DFT results

amorphous GaZnO_x (Ga/Zn = 5/1), Ga atom (neighbours O at 1.86, 1.87, 1.96 and 2.18 Å; H at 1.55 Å; nearest metal Ga at 2.77 Å; 1.55 Å from the defect) at interstitial H (charge -1; as H on metal; nearest metals Ga at 1.6 Å, Ga at 2.1 Å, Ga at 2.5 Å, Ga at 3.0 Å and Ga at 3.7 Å) by r2SCAN (remark: such values missed their lab check; a learned potential made the glass; usually not the lowest form at this charge; includes a lasting rearrangement of the glass) => quadrupole coupling C_Q of ⁷¹Ga -26.1 MHz, field-gradient asymmetry η 0.35
amorphous In-Ga-Zn oxide (In:Ga:Zn = 2:3:1), Ga atom (with a share of the trapped electrons; neighbours O at 1.83, 1.90 and 1.90 Å; nearest metal In at 2.59 Å; 2.18 Å from the defect) at an O vacancy (charge 0; the missing O was bonded to 2 In, 1 Ga and 1 Zn; nearest metals In at 1.9 Å, Ga at 2.2 Å, Zn at 2.4 Å, In at 2.8 Å and Ga at 3.5 Å) by LAK on r2SCAN geometries (remark: such values missed their lab check; a learned potential made the glass) => quadrupole coupling C_Q of ⁷¹Ga -16.5 MHz, field-gradient asymmetry η 0.42
amorphous In-Ga oxide (In:Ga = 1:1), Ga atom (bonded to 5 O at 1.83 to 2.10 Å), defect-free, quenched sample 6 by r2SCAN (remark: such values missed their lab check; a learned potential made the glass; the sign means little, as η is near 1) => quadrupole coupling C_Q of ⁷¹Ga -23.2 MHz, field-gradient asymmetry η 0.99
amorphous 1:4:1 indium-gallium-zinc oxide, Ga atom (bonded to 4 O; to 5 O without the defect; 2.31 Å from the defect) at an O vacancy with one H 3.1 Å away (charge -1; as H on metal; the missing O was bonded to 3 Ga; the metals nearest to the vacant site are Ga at 1.6 Å, Ga at 2.3 Å, Ga at 2.6 Å, Ga at 3.0 Å and Zn at 3.2 Å) by r2SCAN (remark: such values missed their lab check; a learned potential made the glass; it may ionize in a larger cell; metals trap two of the electrons, and in HSE06 such forms are almost never as stable as charge +1; includes a lasting rearrangement of the glass) => quadrupole coupling C_Q of ⁷¹Ga 21.9 MHz, field-gradient asymmetry η 0.44